* host O atom near the interface of a-Al2O3 on a-InGaZn4O7, 3.0 Å into the amorphous Al2O3 from interface 1, total charge +1, reaction: O-H → H on another O, sought towards the channel's middle: r2SCAN (remark: one path at one site in one model; the top is that of the reactants' approach, before the bond breaks; not checked against measurements) forward barrier 0.32 eV, reverse barrier 1.62 eV
* near-interfacial V_O in an amorphous La2O3/SiO2 bilayer, both layers amorphous, 1.5 Å into the amorphous La2O3 from interface 2, total charge +1, reaction: H in the O vacancy → the vacancy + H on a nearby anion: HSE06 (remark: one path at one site in one model; a lower spin state wasn't relaxed; not checked against measurements) forward barrier 2.59 eV, reverse barrier 0.59 eV, reaction energy (final less initial state) 2.01 eV
* normal Si-O bond in the near-interface region of SiO2 on GaN(1-100), 1.3 Å into the amorphous SiO2 from interface 1, total charge 0, reaction: Si-O + H2O → Si-OH + H-O: r2SCAN (remark: one path at one site in one model; the bonds that change differ from those named; may include a change elsewhere in the stack; not checked against measurements) forward barrier 2.15 eV, reverse barrier 2.49 eV, reaction energy (final less initial state) -0.34 eV
* a Si dangling bond (backed by three C) near the interface of SiO2 on the polar faces of 4H-SiC (model 3), 0.6 Å into the 4H-SiC from interface 1, the Si face, (0001), of 4H-SiC against SiO2, total charge 0, reaction: Si• + HCl → Si-Cl + H: HSE06 (remark: one path at one site in one model; the released atom ends up bonded, not free; not checked against measurements) forward barrier 0.57 eV, reverse barrier 2.94 eV, reaction energy (final less initial state) -2.37 eV